According to ωB97X-D3(BJ), the gas-phase ligand exchange NbCp(CO)4 + AlCl3 → NbCl(CO)4 + AlCpCl2 has a Nb-Cl distance (new bond in the first product) of 2.33 Å, a Nb-Cl Mayer bond order (new bond in the first product) of 0.96, a Hirshfeld charge on the Nb in the first product of 0.44 e, a Al-C distance (new bond in the second product) of 2.19 Å, a Al-C Mayer bond order (new bond in the second product) of 2.18 and a Hirshfeld charge on the Al in the second product of 0.46 e.
At the ωB97X-D3(BJ) level, the reactant complex of the gas-phase insertion NbCl5 + SiHCl → Nb(SiHCl2)Cl4 (singlet) shows a Nb-Cl distance (bond that the reaction breaks) of 2.57 Å, a Nb-Cl Mayer bond order (bond that the reaction breaks) of 0.55, a Nb-Si distance (bond that the reaction forms) of 3.19 Å, a Nb-Si Mayer bond order (bond that the reaction forms) of 0.26, a Si-Cl distance (bond that the reaction forms) of 2.25 Å and a Si-Cl Mayer bond order (bond that the reaction forms) of 0.74.
According to ωB97X-D3(BJ), the reactant complex of the gas-phase ligand exchange NbH3Cl2 + AlH3 → NbH4Cl + AlH2Cl (singlet) has a Nb-Cl distance (bond that the reaction breaks) of 2.27 Å, a Nb-Cl Mayer bond order (bond that the reaction breaks) of 1.13, a Al-H distance (bond that the reaction breaks) of 1.71 Å, a Al-H Mayer bond order (bond that the reaction breaks) of 0.43, a Nb-H distance (bond that the reaction forms) of 1.86 Å and a Nb-H Mayer bond order (bond that the reaction forms) of 0.51.